First-principles data

At the PBE+U level, Cd1 F5 V1 in Cmcm shows a net magnetic moment μ of 0.29 μB per atom.